PBEsol predicts that Sn₃SiGe₄ in Amm2 (-0.8% uniaxial strain along [001]) has a density of states within about 0.2 eV of the Fermi level of 0.091 states/eV per atom.

PBEsol predicts that HfTiCO in R3m (on the lattice of TiHfCN) has a density of states within about 0.2 eV of the Fermi level of 0.341 states/eV per atom, a mean Fermi velocity of 5.637 10⁵ m/s, a Drude plasma energy (mean over directions) of 5.700 eV, a Drude plasma energy (in the basal plane) of 6.453 eV, a Drude plasma energy (along c) of 3.765 eV and a resistivity times mean free path, ρλ (mean over directions) of 10.30 10⁻¹⁶ Ω m².

PBEsol gives cubic Laves phase Al₂Y a density of states within about 0.2 eV of the Fermi level of 0.599 states/eV per atom.

PBE predicts that cubic perovskite MoPbO₃ in Pm-3m has a density of states within about 0.2 eV of the Fermi level of 0.430 states/eV per atom.